Simulation summary

[CCSD(T)//ωB97X-D3(BJ)] gas-phase dissociation Ge(vinyl)2 → Ge(vinyl) + C2H3 (remark: not checked against measurements): bond dissociation energy at 0 K = 3.25 eV
[ωB97M-V//ωB97X-D3(BJ)] cleavage of the CH3CHF–F bond in gas-phase CH3CHF2, parent molecule: 1,1-difluoroethane (remark: not checked against measurements): bond dissociation energy at 0 K = 5.19 eV
[r2SCAN-D4//ωB97X-D3(BJ)] TaCl4(OAc) → TaCl4 + OAc (gas phase) (remark: not checked against measurements): bond dissociation energy at 0 K = 4.13 eV
[CCSD(T)//ωB97X-D3(BJ)] the gas-phase dissociation COS → CS + O (remark: not checked against measurements): bond dissociation energy at 0 K = 6.82 eV
[PBE0-D3(BJ)//ωB97X-D3(BJ)] the gas-phase dissociation SiHMeCl2 → SiHMeCl + Cl (remark: not checked against measurements): bond dissociation energy at 0 K = 4.73 eV
[B2GP-PLYP-D3(BJ)//ωB97X-D3(BJ)] SnCl3(NC4H8) → SnCl3 + NC4H8 (gas phase), ligand: pyrrolidino (remark: not checked against measurements): bond dissociation energy at 0 K = 2.55 eV
[r2SCAN-D4//ωB97X-D3(BJ)] cleavage of the RuF3–O bond in gas-phase RuOF3 (remark: not checked against measurements): bond dissociation energy at 0 K = 4.46 eV
[PBE0-D3(BJ)//ωB97X-D3(BJ)] gas-phase dissociation ZrCp2Me → ZrCpMe + Cp (remark: not checked against measurements): bond dissociation energy at 0 K = 4.59 eV
[r2SCAN-D4//ωB97X-D3(BJ)] the gas-phase dissociation Si2H5(NiPr2) → SiH3SiH2NCH(CH3)2 + iPr, parent molecule: (diisopropylamino)disilane (remark: not checked against measurements): bond dissociation energy at 0 K = 2.96 eV
[r2SCAN-D4//ωB97X-D3(BJ)] gas-phase dissociation MoCl4(OMe) → MoCl4 + OCH3 (remark: not checked against measurements): bond dissociation energy at 0 K = 2.27 eV
[B2GP-PLYP-D3(BJ)//ωB97X-D3(BJ)] cleavage of the SnClI–Cl bond in gas-phase SnCl2I (remark: not checked against measurements): bond dissociation energy at 0 K = 1.90 eV
[r2SCAN-D4//ωB97X-D3(BJ)] gas-phase dimer dissociation [LiCl]2 → 2 LiCl (remark: not checked against measurements): bond dissociation energy at 0 K = 2.14 eV
[r2SCAN-D4//ωB97X-D3(BJ)] Te(SiH3)2 → Te(SiH3) + SiH3 (gas phase) (remark: not checked against measurements): bond dissociation energy at 0 K = 2.55 eV
[r2SCAN-D4//ωB97X-D3(BJ)] cleavage of the LaFCl–Cl bond in gas-phase LaFCl2 (remark: not checked against measurements): bond dissociation energy at 0 K = 5.28 eV
[CCSD(T)//ωB97X-D3(BJ)] cleavage of the Ge(NH2)–Cl bond in gas-phase GeCl(NH2) (remark: not checked against measurements): bond dissociation energy at 0 K = 4.14 eV
[CCSD(T)//ωB97X-D3(BJ)] the gas-phase dissociation AlCl2(OiPr) → AlCl(OiPr) + Cl (remark: not checked against measurements): bond dissociation energy at 0 K = 5.05 eV